Zn2SbAs [Pca21], temperature: 600, bands: hse06, carriers: holes, doping: 19
functional: strained cells' stresses (r2SCAN)
longitudinal elastic stiffness given to AMSET: 115 GPa

trigonal BiRh₃S₆ [P3̄1c, no. 163], temperature: 900, bands: hse06, carriers: holes, doping: 19
functional: strained cells' stresses (r2SCAN)
longitudinal elastic stiffness given to AMSET: 123 GPa

chalcopyrite copper gallium telluride, temperature: 600, bands: hse06, carriers: electrons, doping: 19
functional: strained cells' stresses (r2SCAN)
longitudinal elastic stiffness given to AMSET: 92 GPa

NaCdSb [Pnma], temperature: 900, bands: hse06, carriers: holes, doping: 19
functional: strained cells' stresses (r2SCAN)
longitudinal elastic stiffness given to AMSET: 58 GPa

orthorhombic K₃WN₃ [Cmcm, no. 63], temperature: 600, bands: hse06, carriers: holes, doping: 19
functional: strained cells' stresses (r2SCAN)
longitudinal elastic stiffness given to AMSET: 92 GPa

orthorhombic Zn₂AuInTe₄ [Pmn2₁, no. 31]
functional: strained cells' stresses (r2SCAN)
longitudinal elastic stiffness given to AMSET: 76 GPa

rhombohedral Co₃RhSn₃Ge₃Te₆ [R3̄, no. 148]
functional: strained cells' stresses (r2SCAN)
longitudinal elastic stiffness given to AMSET: 159 GPa

CdAs2 [Pna21], temperature: 300, bands: hse06, carriers: holes, doping: 19
functional: strained cells' stresses (r2SCAN+rVV10)
longitudinal elastic stiffness given to AMSET: 82 GPa